DFT results

We ran rev-vdW-DF2 on CH2C(N)NH adsorbed on Ni/Si-terminated NiSi(111) and found that its shortest C–Si bond length between adsorbate and surface is 2.00 angstrom, its shortest N–Si bond length between adsorbate and surface is 1.74 angstrom, its shortest N–Ni bond length between adsorbate and surface is 1.95 angstrom, its intra-adsorbate C–H bond length is 1.10 angstrom, its intramolecular C–C bond length of the adsorbed species is 1.48 angstrom and its maximum C–N bond distance in the adsorbate is 1.35 angstrom.